Calculated properties

At the r2SCAN+rVV10 level, HfCl4 adsorbed on fluorinated hexagonal La2O3(0001), with 15.0 F per nm² (coverage 0.83 per nm², intact) (remark: one of several forms of this termination; the surface is metastable, as it has a lower form; a bond of the surface opens) shows a shortest Cl-La bond length between adsorbate and surface of 3.07 Å, a shortest Hf-F bond length between adsorbate and surface of 1.99 Å and a largest Hf-Cl bond length change upon adsorption of 0.229 Å.